Q: What does SevenNet-0 (machine-learned potential) give for monoclinic InSc$_3$O$_6$ (space group #8) (remark: without LO-TO splitting)?
A: The highest Γ-point phonon frequency is 635 cm⁻¹.

Q: What does rev-vdW-DF2 give for trigonal Ge$_3$Si$_5$C$_5$Sn$_3$ (space group #156) (+2% [1-100] uniaxial strain)?
A: The atomic volume is 17 A^3/atom.

Q: What does DFT-LDA give for cubic MoCo$_2$ (space group #227) (+1.5% strain along [001], no Poisson relaxation)?
A: The N(E) within ~0.2 eV of E$_F$ is 1.840 states/eV per atom and the maximum atom-resolved spin moment is 0.002 μ_B.

Q: What does PW91 give for rhombohedral Al$_2$PAs (space group #160)?
A: The frequency of the lowest Γ-point optical mode (negative values denote imaginary frequencies) is 90.86 cm⁻¹.

Q: What does DFT (PBEsol) give for HfVO4 (space group Cmmm) (at 8 GPa)?
A: The atomic volume is 11 A^3/atom.

Q: What does HSE06@PBE give for tetragonal Sr$_2$HfZrO$_6$ (space group #123)?
A: The calculated lowest direct bandgap is 5.662 eV.

Task: estimate the DFT (PBEsol) result for tetragonal TaNbRu$_2$ (space group #123) (+1.5% (100) biaxial strain).
Answer: N(E) within ~0.2 eV of E$_F$ 0.869 states/eV per atom and half-trace of the in-plane stress tensor (compression negative) 6.542 GPa

Task: estimate the DFT-LDA result for monoclinic In$_6$GaAlN$_8$ (space group #6) (remark: doubtful: it includes the strain energy of another functional's geometry).
Answer: E$_{form}$ -0.4 eV/atom

Task: estimate the PET-OMat-S (machine-learned potential) result for orthorhombic MnPtNi$_2$ (space group #65) (remark: not the ground state; without LO-TO splitting).
Answer: highest Γ-point phonon frequency 263 cm⁻¹

Task: estimate the DFT (PBEsol) result for a freestanding sheet of Zr$_4$S$_4$Te$_3$Se (lattice parameters set to Sn$_4$S$_4$Te$_3$Se values) (remark: doubtful).
Answer: electron affinity (EA) 4.8 eV

Task: estimate the DFT (PBEsol) result for ZrPtSi (space group Pnma) (+2.25% biaxial strain in the (001) plane, other dimensions held).
Answer: average nearest-neighbor distance 2.595 Å, smallest first-neighbour distance of silicon 2.500 Å and longest Si–X distance (X = first-shell neighbor) 2.877 Å

Q: What does DFT-LDA give for CuSnO2 (space group P4mm) (remark: doubtful)?
A: The N(E) within ~0.2 eV of E$_F$ is 0.408 states/eV per atom and the ⟨v$_F$⟩ is 3.453 10⁵ m/s.

Q: What does MACE-MPA-0 (machine-learned potential) give for AgPSe2 (space group C2/m) (remark: doubtful: it relaxed to a cell whose proportions differ from the given one's by over 8%)?
A: The atomic volume is 24 A^3/atom.

Task: estimate the DFT (PBEsol) result for a freestanding sheet of BiSb$_3$Se$_2$Te$_4$ (uniaxial strain of +1.6% in the sheet plane, transverse to the shortest primitive vector).
Answer: a-axis lattice constant 4.160 Å, unit-cell parameter b 7.356 Å, average nearest-neighbor distance 2.968 Å, thickness excluding van der Waals radii 7.041 Å, smallest first-neighbour distance of selenium 2.987 Å and longest Se–X distance (X = first-shell neighbor) 3.044 Å

Q: What does PBE+U give for monoclinic NaVNbO$_4$ (space group #5)?
A: The E$_{form}$ is -2.5 eV/atom.

Task: estimate the PBE+D3(BJ) result for tetragonal PbSrGe$_2$O$_6$ (space group #123).
Answer: VRH shear modulus G 113.1 GPa, Young's modulus (Voigt–Reuss–Hill average) 271.7 GPa, single-crystal elastic constant C11 262.4 GPa, single-crystal elastic constant C12 95.14 GPa, single-crystal elastic constant C13 96.53 GPa and single-crystal elastic constant C33 263.6 GPa